## SnHgSeTe in Amm2, no. 38
SOGGA11 results
remark: doubtful
average vF: 9.009 10⁵ m/s